Computed values

formula & symmetry & functional & result \\
\hline
AcCH & C2/m, #12 & r2SCAN meta-GGA & Ac 6d orbital occupancy per atom 1.8; E$_F$-referenced center of mass of the occupied Ac 6d partial DOS -3.28 eV; Ac 5f orbital occupancy per atom 0.3; E$_F$-referenced center of mass of the occupied Ac 5f partial DOS -3.56 eV; C 2p orbital occupancy per atom 3.0; E$_F$-referenced center of mass of the occupied C 2p partial DOS -4.60 eV \\
La$_2$CoO$_5$ & P1, #1 & r²SCAN+U & La 5d orbital occupancy per atom 1.1; barycentre of the filled part of the La 5d band referenced to the valence band edge E$_v$ -2.38 eV; La 4f orbital occupancy per atom 0.2; barycentre of the filled part of the La 4f band referenced to the valence band edge E$_v$ -1.38 eV; Co 3d orbital occupancy per atom 6.8; barycentre of the filled part of the Co 3d band referenced to the valence band edge E$_v$ -4.45 eV \\
In$_2$Ga$_{17}$ & R$\bar{3}$m, #166 & r2SCAN meta-GGA & Ga 4p orbital occupancy per atom 1.9; E$_F$-referenced center of mass of the occupied Ga 4p partial DOS -4.01 eV \\
MnPd$_6$In$_5$ & Cmmm, #65 & r2SCAN meta-GGA & Mn 3d orbital occupancy per atom 5.4; E$_F$-referenced center of mass of the occupied Mn 3d partial DOS -3.52 eV; Pd 4d orbital occupancy per atom 9.4; E$_F$-referenced center of mass of the occupied Pd 4d partial DOS -3.32 eV; In 5s orbital occupancy per atom 1.0; E$_F$-referenced center of mass of the occupied In 5s partial DOS -6.71 eV \\